Computed values

Crystal  Symmetry  Theory  Formation energy from the elements [eV per atom]
Zn2AlAsSe2  Imm2, orthorhombic  r²SCAN  -0.77
LaCu3As2  C2/m, monoclinic  r²SCAN  -0.61
InAlN2  Pmc21  r²SCANh  -0.84
CaYCuAs2  P63mc, hexagonal  r²SCAN  -1.27
CaLa2HfO6  P21/c, monoclinic  r²SCAN  -3.71
Ir5Ge2B  I4/mcm, tetragonal  r²SCAN  0.14
MgIn4ON4  Pmc21, orthorhombic  r²SCAN+rVV10  -0.66
MnCo5Pt4  P-1, triclinic  r²SCAN  -0.20